Q: What does CCSD(T)//ωB97X-D3(BJ) give for the gas-phase oxidative addition Co(CH2CHCH2)(CO)2 + H2O → CoH(CH2CHCH2)(OH)(CO)2 (remark: the same calculation in ωB97M-V missed its lab check on transition metals' reaction enthalpies; a large T1 diagnostic; a species has a lower, rearranged form; the path may end in a higher isomer of the product)?
A: The enthalpy change from reactants to products at 298 K is 63.6 kJ mol⁻¹.

Q: What does ωB97M-V//ωB97X-D3(BJ) give for gas-phase ligand exchange between NbI₅ and Al(C₂H₅)₃ to form Nb(C₂H₅)I₄ and Al(C₂H₅)₂I (remark: not checked against measurements)?
A: The enthalpy change from reactants to products at 298 K is -65.3 kJ mol⁻¹, the ΔG of reaction at 100 °C and 1 bar is -68.2 kJ mol⁻¹, the ΔG of reaction at 200 °C and 1 bar is -69.5 kJ mol⁻¹, the ΔG of reaction at 300 °C and 1 bar is -70.9 kJ mol⁻¹ and the ΔG of reaction at 400 °C and 1 bar is -72.4 kJ mol⁻¹.

Q: What does PW6B95-D3(BJ)//ωB97X-D3(BJ) give for gas-phase ligand exchange between TaH₂F₃ and BH₃ to form TaH₃F₂ and BH₂F (remark: not checked against measurements)?
A: The enthalpy change from reactants to products at 298 K is 16.8 kJ mol⁻¹.

Q: What does r2SCAN-D4//ωB97X-D3(BJ) give for gas-phase ligand exchange between Co(CH₂CHCH₂)(CO)₃ and SiH(CH₃)₃ to form CoH(CO)₃ and Si(CH₂CHCH₂)(CH₃)₃ (remark: not checked against measurements)?
A: The enthalpy change from reactants to products at 298 K is 89.3 kJ mol⁻¹.

Task: estimate the PW6B95-D3(BJ)//ωB97X-D3(BJ) result for NbCl₄F + HF → NbCl₃F₂ + HCl (gas-phase protonolysis) (remark: the same calculation in ωB97M-V missed its lab check on transition metals' reaction enthalpies).
Answer: enthalpy change from reactants to products at 298 K -28.1 kJ mol⁻¹

Q: What does PW6B95-D3(BJ)//ωB97X-D3(BJ) give for the oxidative addition reaction Rh(Me-amd)(CO)(g) + HF(g) → RhH(Me-amd)F(CO)(g) (Me-amd: N,N'-dimethylacetamidinate) (remark: the same calculation in ωB97M-V missed its lab check on transition metals' reaction enthalpies)?
A: The enthalpy change from reactants to products at 298 K is -52.8 kJ mol⁻¹.

Q: What does r2SCAN-D4//ωB97X-D3(BJ) give for the gas-phase abstraction Rh(EtCp)(cod) + OH → Rh(cyclo[CH2CH2CHCHCH2CHCHCH])(EtCp) + H2O (cod: 1,5-cyclooctadiene) (remark: the same calculation in ωB97M-V missed its lab check on transition metals' reaction enthalpies)?
A: The enthalpy change from reactants to products at 298 K is -127.1 kJ mol⁻¹.

Q: What does PBE0-D3(BJ)//ωB97X-D3(BJ) give for the gas-phase oxidative addition Ir(C2H4)(acac) + CH3OH → IrH(C2H4)(CH3O)(acac) (acac: acetylacetonate) (remark: the same calculation in ωB97M-V missed its lab check on transition metals' reaction enthalpies)?
A: The enthalpy change from reactants to products at 298 K is -115.4 kJ mol⁻¹.

Task: estimate the PBE0-D3(BJ)//ωB97X-D3(BJ) result for the reaction of Hf(N(CH₃)₂)4 with SiH(CH₃)₃ in the gas phase to give HfH(N(CH₃)₂)3 and Si(CH₃)₃(N(CH₃)₂) (remark: not checked against measurements).
Answer: enthalpy change from reactants to products at 298 K 40.2 kJ mol⁻¹

Q: What does r2SCAN-D4//ωB97X-D3(BJ) give for gas-phase ligand exchange between TiBr₄ and In(CH₃)₃ to form Ti(CH₃)Br₃ and In(CH₃)₂Br (remark: not checked against measurements)?
A: The enthalpy change from reactants to products at 298 K is -16.1 kJ mol⁻¹.

Q: What does r2SCAN-D4//ωB97X-D3(BJ) give for the gas-phase protolysis ScCp2Cl + CH3OH → Sc(CH3O)Cp2 + HCl (remark: the same calculation in ωB97M-V missed its lab check on transition metals' reaction enthalpies)?
A: The enthalpy change from reactants to products at 298 K is 47.8 kJ mol⁻¹.

Task: estimate the r2SCAN-D4//PBE0-D3(BJ) result for the gas-phase reaction CF2C(OH)CHC(CF3)OH → CF2C(O)CHC(CF3)OH + H (remark: not checked against measurements).
Answer: molar enthalpy of reaction at 298 K 267.3 kJ mol⁻¹

Q: What does r2SCAN-D4//ωB97X-D3(BJ) give for the gas-phase Ir(hfac)(CO)₂ + HI oxidative addition yielding IrH(hfac)I(CO)₂ (hfac: hexafluoroacetylacetonate) (remark: the same calculation in ωB97M-V missed its lab check on transition metals' reaction enthalpies; the path may end in a higher isomer of the product)?
A: The enthalpy change from reactants to products at 298 K is -69.5 kJ mol⁻¹.

Q: What does CCSD(T)//ωB97X-D3(BJ) give for the gas-phase reaction between Si(CH₃)₄ and GeH₂ yielding the insertion product CH₃GeH₂Si(CH₃)₂CH₃?
A: The enthalpy change from reactants to products at 298 K is -159.2 kJ mol⁻¹.

Task: estimate the ωB97M-V//ωB97X-D3(BJ) result for the gas-phase abstraction Cu(hfac)(vtms) + OH → Cu(Si(CH2)(CH3)2(CHCH2))(hfac) + H2O (hfac: hexafluoroacetylacetonate, vtms: vinyltrimethylsilane, SiC5H12) (remark: this method missed its lab check on transition metals' reaction enthalpies).
Answer: enthalpy change from reactants to products at 298 K -65.6 kJ mol⁻¹, ΔG of reaction at 100 °C and 1 bar -70.0 kJ mol⁻¹, ΔG of reaction at 200 °C and 1 bar -71.2 kJ mol⁻¹, ΔG of reaction at 300 °C and 1 bar -72.5 kJ mol⁻¹ and ΔG of reaction at 400 °C and 1 bar -73.6 kJ mol⁻¹

Task: estimate the PW6B95-D3(BJ)//ωB97X-D3(BJ) result for the gas-phase ligand exchange Rh(acac)(cod) + BCl₃ → Rh(cod)Cl + BCl₂OC(CH₃)(CHC(CH₃)(O)) (acac: acetylacetonate, cod: 1,5-cyclooctadiene) (remark: not checked against measurements).
Answer: enthalpy change from reactants to products at 298 K -48.7 kJ mol⁻¹